DFT results

compound & method & remark & refractive index at 1550 nm \\
\hline
amorphous AsSbSeS (atomic ratio As:Sb:Se:S = 15:6:17:62) & r²SCAN with HSE06's shift & a learned potential made the glass & 2.470 \\
amorphous SbTeSe (atomic ratio Sb:Te:Se = 32:62:6) & r²SCAN with HSE06's shift & a learned potential made the glass & 4.889 \\
amorphous GaGeAsSe (atomic ratio Ga:Ge:As:Se = 29:11:21:39) & r²SCAN with HSE06's shift & a learned potential made the glass & 3.016 \\
amorphous GeSbSe (atomic ratio Ge:Sb:Se = 18:42:40) & r²SCAN with HSE06's shift & a learned potential made the glass & 4.327 \\